r2SCAN+rVV10 + harmonic transition-state theory on rescaled r2SCAN geometries and vibrations run on ZrN (zirconium nitride) [#225], H hopping between interstitial positions, tunneling neglected, 1 bar H2, assuming a dilute solution and no compound formation (remark: not checked against measurements) finished: log10 P (permeability in atoms/m/s, T = 100 °C) = -18.1, log10 P (permeability in atoms/m/s, T = 400 °C) = -1.2, log10 P (permeability in atoms/m/s, T = 800 °C) = 6.6